DFT results

rev-vdW-DF2 gives Ge2 Sc2 Te5 in P-3m1 a volume of 28.5 Å³/atom.